First-principles data

Crystal  Case  Method  Remark  ΔE<sub>seg</sub> from atomic layer 6 to a fourfold site of atomic layer 2 (top layer = 1), negative if favourable [eV]
clean (2×2)-reconstructed InP(111)A surface  neutral C atom on P's site, 1.80 nm² surface cell  RPBE//r2SCAN+rVV10  r2SCAN+rVV10 missed its lab check; a carrier lies partly on the slab's underside; its electronic state is in doubt  0.02